Simulation summary

| formula | symmetry | case | method | remark | result |
|---|---|---|---|---|---|
| MnFe3PtPd | - | (110)-oriented film, film thickness ~8 Å, plane indexed on the ordered lattice, Ni replacing the outermost Mn atoms | DFT-PBEsol | - | E_vac − EF 5.04 eV |
| tetragonal Ti2TaSb | P4/mmm | (110) slab, d_slab = 4.9 Å | DFT-r2SCAN | - | E_vac − EF 4.30 eV |
| tetragonal HfMoSi4 | P4/mmm | neutral point defect Vac_Mo, supercell size: 24 atoms, reference: pure elements | BEEF-vdW | doubtful: it includes the strain energy of another functional's geometry | ΔEf 4.23 eV |
| orthorhombic AuAg12Sn3 | Amm2 | neutral point defect Vac_Ag (site 4 of 7), simulation box of 32 atoms | DFT-PBEsol | - | electronic DOS in a window of about ±0.4 eV centered on the Fermi energy 0.296 states/eV per atom |
| L12 Au3Cu | - | point defect Cd_Cu, 1 in every 8 substituted | DFT-r2SCAN | - | cell length a 4.032 Å; doped-site bond distance d_avg, averaged over the 12 nearest neighbours 2.903 Å; relative change in volume per atom 1.518 % |
| In4AlP2As3 | Imm2 | neutral P vacancy (next to 4 In), 30-atom cell, from the pure elements | MACE-MPA-0 (machine-learned potential) | - | ΔEf 2.04 eV |
| tetragonal La2Pd4As3P | P-4m2 | neutral point defect Vac_Pd (site 3 of 3), supercell size: 40 atoms, reference: pure elements | OFR2 | doubtful: it includes the strain energy of another functional's geometry | ΔEf 1.62 eV |
| orthorhombic Fe8Pt3Ni | Pmmm | neutral point defect Vac_Ni, simulation box of 48 atoms | DFT-PBEsol | - | electronic DOS in a window of about ±0.4 eV centered on the Fermi energy 1.120 states/eV per atom; spin polarisation of the electronic states near the Fermi level -29.39 %; net spin magnetic moment per cell 90.62 μB; largest single-site spin moment (m_max) 2.766 μB |
| orthorhombic Pd3Ag4 | Immm | (100) slab, d_slab = 5.6 Å | HSEsol | - | E_vac − EF 4.72 eV |
| orthorhombic Hf2SSe3 | Pmn21 | 2D slab, 3-layer | r²SCAN+D3(BJ) | - | direction-averaged hole mass mh (harmonic mean) 0.210 m0 |
| tetragonal CuIn2PSe2 | I-4m2 | (100) slab, d_slab = 10.3 Å | MS0 | - | IP 4.45 eV |
| monoclinic Ga5P4Sb | Cm | - | LAK | - | computed largest spacing between adjacent energy levels near the Fermi level 1.415 eV; computed occupied-unoccupied gap 1.415 eV |
| monoclinic In3Se2S2 | C2/m | (010) slab, d_slab = 7.7 Å | DFT-HSE06 | - | computed minimum direct band gap 2.749 eV |
| trigonal Ni6AuAg3In2 | P3m1 | - | DFT-r2SCAN | - | electronic DOS in a window of about ±0.4 eV centered on the Fermi energy 1.035 states/eV per atom |
| Rh5Ni | P4/mmm | (110) surface, 3.8 Å film | DFT-r2SCAN | - | E_vac − EF 5.20 eV |
| monoclinic FeSb2F8 | C2/m | - | BEEF-vdW | - | largest single-site spin moment (m_max) 3.675 μB |
| Ti2CoCu3Al2 | Pm | Hg substituting for Al (5-fold site), 1 in 8 | DFT-r2SCAN | - | electronic DOS in a window of about ±0.4 eV centered on the Fermi energy 0.643 states/eV per atom |
| rhombohedral PdGaO2 | R-3m | (11-20) slab, d_slab = 7.3 Å | DFT-PBEsol | - | E_surf 1.34 J/m^2 |
| trigonal VTaC2 | P3 | point defect Nb_Ta (site 3 of 3), 1 in every 9 substituted | DFT-r2SCAN | - | substitution energy 0.12 eV |
| tetragonal Ti2C (dititanium carbide) | I41/amd | point defect Li_Ti, 1 in every 16 substituted | rMS-RPBEl | - | electronic DOS in a window of about ±0.4 eV centered on the Fermi energy 0.573 states/eV per atom |
| tetragonal InCr4NiSe8 | I-4m2 | point defect As_Se (next to 3 Cr and 1 Ni), 1 in every 16 substituted | WC | doubtful | electronic DOS in a window of about ±0.4 eV centered on the Fermi energy 0.391 states/eV per atom; spin polarisation of the electronic states near the Fermi level 61.83 %; net spin magnetic moment per cell 21 μB; largest single-site spin moment (m_max) 2.921 μB |
| CeIrGe3 | I4mm | (100) surface, 8.7 Å film | DFT-PBEsol | - | E_vac − EF 4.15 eV |
| TiVMoCo | P4mm | (110) surface, 6.4 Å film | DFT-PBEsol | - | electronic DOS in a window of about ±0.2 eV centered on the Fermi energy 1.329 states/eV per atom |
| MgCdSSe | P3m1 | - | DFT-HSE06 | - | cell length a 4.194 Å; c-axis lattice parameter 20.40 Å |